DFT results

* the first intermediate in the aqueous cleavage of the Si-N bond of SiH(OH)2-NHSiH3 (a cluster model of silicon nitride) by F⁻ with NH4⁺, 3 further explicit waters, etchant at 1 mol/L, its parts already together, associative path; at this point: adduct: ωB97M-V/SMD//B3LYP-D4 Si-N Wiberg bond order (bond to the leaving group) 0.75, intrinsic atomic orbital charge on the central Si 1.61 e, intrinsic atomic orbital charge on the leaving N -1.19 e, Si-F Wiberg bond order (new bond) 0.42
* Mg3CdTe4 in P-43m, interstitial H, an ordered alloy, in the growth that favours it most, with chemical potentials relative to the elements of -0.71 eV for H: r2SCAN+rVV10 with HSE06 band edges (remark: a lower state may be missing; not checked against measurements) formation energy with Fermi level at valence band top (charge +1) 0.64 eV, formation energy with Fermi level at valence band top (charge -1) 3.42 eV, formation energy with Fermi level in mid gap 2.01 eV
* cubic rhodium metal in Fm-3m, Ti_Rh-N_i pair, separated by 4.26 Å, 1 host atom adjacent to both, 6 Rh around N, 108-site supercell: r2SCAN meta-GGA shortest N-Rh distance 2.00 Å
* alpha-Al2O3 in R-3c, N on O's site next to Y on Al's site, in its lowest form at each charge: DD-r2SCAN (remark: the supercell may bias an open shell's anisotropy; not checked against measurements) slope of the formation energy with tensile biaxial strain in the (001) plane (charge 0) -518 meV/%, slope of the formation energy with tensile strain under uniaxial stress along [100] (charge 0, minimum over orientations) -191 meV/%, slope of the formation energy with tensile strain under uniaxial stress along [100] (charge 0, maximum over orientations) -176 meV/%